First-principles data

At the rVV10 level, PbGeBr2I2 (P2/m) (remark: doubtful) shows a direction-averaged hole mass m_h (harmonic mean) of 0.529 m_0. At the MS2 level, silver aluminum indium telluride (Ag2AlInTe4) (C2) shows a direction-averaged hole mass m_h (harmonic mean) of 0.241 m_0. At the PBE+D3(BJ) level, a two-dimensional crystal of PbF4 (lead(IV) fluoride) (I4/mmm) (number of layers: 2) (remark: doubtful) shows a direction-averaged hole mass m_h (harmonic mean) of 5.549 m_0. According to DFT (LDA), silver aluminum gallium telluride (Ag2AlGaTe4) (I-4) has a direction-averaged hole mass m_h (harmonic mean) of 0.113 m_0. According to GFN1-xTB (tight binding), Cu4Br3Cl (P-43m) has a direction-averaged hole mass m_h (harmonic mean) of 2.126 m_0, an isotropic shear modulus μ (Hill approximation) of 11.75 GPa, an E_Hill of 32.81 GPa, a highest zone-center phonon frequency of the computed cell of 236.2 cm-1, an energy relative to the composition-weighted average of CuCl and CuBr in their F-43m forms of -2.856 meV atom⁻¹ and an isotropic Poisson ratio (VRH) of 0.397. At the DFT-r2SCAN level, zinc cadmium titanium oxide (ZnCdTi3O8) (R3m) shows a direction-averaged hole mass m_h (harmonic mean) of 1.988 m_0 and an energy relative to the composition-weighted average of Zn2Ti3O8 and Cd2Ti3O8 in their R-3m forms of 18.46 meV atom⁻¹. According to mBJ, calcium bismuth oxide (CaBi2O6) (Pmn21) has a direction-averaged hole mass m_h (harmonic mean) of 3.457 m_0. According to rev-vdW-DF2, a sheet of MoTeSe (C2/m) (1 layer) has a direction-averaged hole mass m_h (harmonic mean) of 0.715 m_0. According to revTPSS, Ca3AsPO8 (R3m) (remark: doubtful) has a direction-averaged hole mass m_h (harmonic mean) of 2.397 m_0. At the DFT-r2SCAN level, Sr4Al3GaSi4H4 (P3m1) shows a direction-averaged hole mass m_h (harmonic mean) of 0.944 m_0 and an energy relative to the composition-weighted average of SrAlSiH and SrGaSiH in their P3m1 forms of 1.473 meV atom⁻¹. According to PBE+D3(BJ), a two-dimensional crystal of InGaSeTe (Cm) (number of layers: 2) has a direction-averaged hole mass m_h (harmonic mean) of 1.692 m_0. According to DFT-PBE, HfGeSi4N8 (Pm) has a direction-averaged hole mass m_h (harmonic mean) of 1.425 m_0. At the revPBE+D3 level, a sheet of In4Se3S (C2/m) (2 layers) shows a direction-averaged hole mass m_h (harmonic mean) of 3.431 m_0. According to PW91, LaSi2TaO8 (I-4m2) (remark: doubtful) has a direction-averaged hole mass m_h (harmonic mean) of 1.305 m_0. According to DFT-r2SCAN, GeSn5N8 (Pm) (remark: doubtful) has a direction-averaged hole mass m_h (harmonic mean) of 2.149 m_0. At the DFT (LDA) level, a two-dimensional crystal of AgP2SbSe6 (C2) (number of layers: 2) shows a direction-averaged hole mass m_h (harmonic mean) of 0.846 m_0.